Calculated properties

1. Ti12NiZn3 [P4/mmm]: r2SCAN (ρλ)_max (worst transport axis) 27.2 ×10⁻¹⁶ Ω m², degree of transport spin polarisation 10 %
2. NdCuS2 [P2_1/c]: r2SCAN m_h* at 8° from [101] 0.36 m0, m_h* at 11° from [10−1] 1.2 m0, hole effective mass along the b axis 1.6 m0